Q: What does r2SCAN give for a S_i center in RhSi (Pnma, no. 62) (most favorable site, S coordination: 1 Si + 3 Rh, host Si off-lattice)?
A: The shortest S-Si interatomic distance is 2.04 Å, the shortest S-Rh interatomic distance is 2.17 Å and the d(S–V_Si) with the vacancy at the nearest ideal Si site is 1.22 Å.